Formula  System  Method  Remark  Result
Ca-Si co-doped wurtzite Al0.67Sc0.33N with 4.17% Ca and 4.17% Si on the cation sites  unstressed single-domain crystal, disorder represented by a single Al28Sc16Si2Ca2N48 quasirandom cell  HSE  the same calculation in r2SCAN+rVV10 missed its lab check  piezoelectric charge constant d33 21.5 pm/V; piezoelectric charge constant d31 -8.0 pm/V; piezoelectric charge constant d15 -2.9 pm/V; d33,f (clamped film, along c) 11.42 pm/V
wurtzite ZnO with Be on 50% of the cation sites  stress-free, one quasi-random Zn24Be24O48 cell, single domain  HSE  the same calculation in r2SCAN+rVV10 missed its lab check; functionals disagree widely  piezoelectric charge constant d33 1.2 pm/V; d33,f (clamped film, along c) -0.58 pm/V
Pca2₁ ZrO2 with Lu on 6.25% and Nb on 6.25% of the cation sites  fully relaxed, one Zr28Lu2Nb2O64 special quasirandom structure (SQS), single-domain, x_1 along the long axis and x_3 along P, with P referenced to fluorite  HSE  not checked against measurements  piezoelectric charge constant d33 -1.6 pm/V; piezoelectric charge constant d31 -5.6 pm/V; piezoelectric charge constant d32 -2.5 pm/V; piezoelectric charge constant d15 -4.5 pm/V; piezoelectric charge constant d24 8.0 pm/V; d33,f (clamped film, along c) -3.76 pm/V
Li-Hf co-doped wurtzite AlN with 12.5% Li and 25% Hf on the cation sites  unstressed single-domain crystal, disorder represented by a single Al30Hf12Li6N48 quasirandom cell  DFT-LDA  the same calculation in r2SCAN+rVV10 missed its lab check  piezoelectric charge constant d33 68.6 pm/V; piezoelectric charge constant d31 -23.2 pm/V; piezoelectric charge constant d15 -1.9 pm/V; d33,f (clamped film, along c) 26.13 pm/V
Lu-substituted wurtzite AlN (50% cation-site substitution)  unstressed single-domain crystal, disorder represented by a single Al24Lu24N48 quasirandom cell  GGA-PBEsol  the same calculation in r2SCAN+rVV10 missed its lab check  piezoelectric charge constant d33 49.7 pm/V; piezoelectric charge constant d31 -19.0 pm/V; piezoelectric charge constant d15 -2.2 pm/V; d33,f (clamped film, along c) 18.49 pm/V
Pca2₁ ZrO2:N (3.12% anion-site substitution, 1.56% of O sites vacant for charge compensation)  at zero stress, Zr32O61N2 supercell without domain walls, tensor axes: 1 long axis, 3 along P (P = 0 in fluorite)  GGA-PBEsol  not checked against measurements  piezoelectric charge constant d33 -1.6 pm/V; piezoelectric charge constant d31 -1.7 pm/V; piezoelectric charge constant d32 -3.0 pm/V; piezoelectric charge constant d15 -2.4 pm/V; piezoelectric charge constant d24 9.7 pm/V; d33,f (clamped film, along c) -3.17 pm/V
wurtzite GaN with 2.08% Zn on the cation sublattice and 2.08% O on the anion sublattice  unstressed single-domain crystal, disorder represented by a single Ga47ZnN47O quasirandom cell  HSE  the same calculation in r2SCAN+rVV10 missed its lab check  piezoelectric charge constant d33 2.6 pm/V; piezoelectric charge constant d31 -1.4 pm/V; piezoelectric charge constant d15 -3.0 pm/V; d33,f (clamped film, along c) 1.97 pm/V
B-substituted wurtzite GaN (2.08% cation-site substitution)  unstressed single-domain crystal, disorder represented by a single Ga47BN48 quasirandom cell  r2SCAN+rVV10  this method missed its lab check  piezoelectric charge constant d33 2.5 pm/V; piezoelectric charge constant d31 -1.3 pm/V; piezoelectric charge constant d15 -3.0 pm/V; d33,f (clamped film, along c) 1.87 pm/V
ZrO2 in its polar orthorhombic Pca2₁ form with Ce replacing 12.5% of the cations, the dopants placed on neighbouring sites  at zero stress, Zr28Ce4O64 supercell without domain walls, tensor axes: 1 long axis, 3 along P (P = 0 in fluorite)  GGA-PBEsol  not checked against measurements  piezoelectric charge constant d33 -3.1 pm/V; piezoelectric charge constant d31 -1.4 pm/V; piezoelectric charge constant d32 -2.9 pm/V; piezoelectric charge constant d15 -1.9 pm/V; piezoelectric charge constant d24 10.2 pm/V; d33,f (clamped film, along c) -4.61 pm/V
w-AlN with 16.7% La on the cation sublattice, ordered as complete columns parallel to c  variable-cell relaxation to zero stress, Al40La8N48 supercell, single-domain state  DFT-LDA  the same calculation in r2SCAN+rVV10 missed its lab check  piezoelectric charge constant d33 4.2 pm/V; piezoelectric charge constant d31 -2.3 pm/V; piezoelectric charge constant d15 -7.7 pm/V; d33,f (clamped film, along c) 2.93 pm/V
Ce-doped wurtzite Zn0.67Mg0.33O with Ce on 4.17% of cation sites and charge-compensating vacancies on 4.17% of cation sites  unstressed single-domain crystal, disorder represented by a single Zn28Mg16Ce2O48 quasirandom cell  DFT-LDA  the same calculation in r2SCAN+rVV10 missed its lab check  piezoelectric charge constant d33 21.4 pm/V; piezoelectric charge constant d31 -8.8 pm/V; piezoelectric charge constant d15 -10.1 pm/V; d33,f (clamped film, along c) 8.96 pm/V
polar orthorhombic (Pca21) HfO2 with Ce on 9.38% of the cation sites  stress-free, one quasi-random Hf29Ce3O64 cell, single domain, axis 1 the long one and 3 along the polarization as counted from fluorite  r²SCAN  not checked against measurements  piezoelectric charge constant d33 -2.0 pm/V; piezoelectric charge constant d31 -3.7 pm/V; piezoelectric charge constant d32 -1.5 pm/V; piezoelectric charge constant d15 -3.1 pm/V; piezoelectric charge constant d24 7.0 pm/V; d33,f (clamped film, along c) -3.58 pm/V
wurtzite Al0.67Sc0.33N with In on 4.17% of the cation sites  stress-free, one quasi-random Al30Sc16In2N48 cell, single domain  GGA-PBEsol  the same calculation in r2SCAN+rVV10 missed its lab check  piezoelectric charge constant d33 28.8 pm/V; piezoelectric charge constant d31 -10.4 pm/V; piezoelectric charge constant d15 -2.7 pm/V; d33,f (clamped film, along c) 14.13 pm/V
Sr-Zr co-doped wurtzite AlN with 4.17% Sr and 4.17% Zr on the cation sites  unstressed single-domain crystal, disorder represented by a single Al44Sr2Zr2N48 quasirandom cell  DFT-LDA  the same calculation in r2SCAN+rVV10 missed its lab check  piezoelectric charge constant d33 8.3 pm/V; piezoelectric charge constant d31 -3.4 pm/V; piezoelectric charge constant d15 -4.0 pm/V; d33,f (clamped film, along c) 5.79 pm/V
Be-doped wurtzite Al0.67Sc0.33N with 12.5% cation substitution and compensating N vacancies on 4.17% of N sites  unstressed single-domain crystal, disorder represented by a single Al26Sc16Be6N46 quasirandom cell  DFT-LDA  the same calculation in r2SCAN+rVV10 missed its lab check  piezoelectric charge constant d33 41.8 pm/V; piezoelectric charge constant d31 -14.2 pm/V; piezoelectric charge constant d15 -1.7 pm/V; d33,f (clamped film, along c) 19.55 pm/V
wurtzite Al0.75Sc0.25N with 2.08% Mg on the cation sublattice and 2.08% O on the anion sublattice  unstressed single-domain crystal, disorder represented by a single Al35Sc12MgN47O quasirandom cell  HSE  the same calculation in r2SCAN+rVV10 missed its lab check  piezoelectric charge constant d33 16.1 pm/V; piezoelectric charge constant d31 -6.0 pm/V; piezoelectric charge constant d15 -2.6 pm/V; d33,f (clamped film, along c) 9.67 pm/V